Calculated properties

With DD-PBE0 on HSE06 geometries, we obtain for the W<sub>Hf</sub>–C<sub>O</sub> center in baddeleyite-type HfO<sub>2</sub> (charge -1, spin 1/2, on the O site with 4 Hf at a mean 2.20 Å, about C1 symmetry, nucleus: Hf with 6 O at 2.04 to 2.27 Å and 1 C at 2.26 Å, 3.24 Å from the atom with the most spin) (remark: hardly checked against measurements for such a metal; the isotropic part lacks core polarization) an isotropic ¹⁷⁷Hf hyperfine coupling a of -13.0 MHz and an axial ¹⁷⁷Hf hyperfine coupling b (A∥ = a + 2b) of -1.06 MHz.